First-principles data

monoclinic hafnium(IV) oxide [P21/c, no. 14], titanium-sulfur pair (Ti_Hf–S_O), charge -1, spin 1/2, on the O site with 3 Hf at a mean 2.08 Å, about C1 symmetry, nucleus: Hf with 6 O at 2.04 to 2.29 Å and 1 S at 2.49 Å, 3.95 Å from the atom with the most spin; r2SCAN on HSE06 geometries (remark: hardly checked against measurements for such a metal; the isotropic part lacks core polarization); isotropic component of the ¹⁷⁷Hf hyperfine tensor: 8.32 MHz; axial part (A∥ − A_iso)/2 of the ¹⁷⁷Hf hyperfine tensor: 0.59 MHz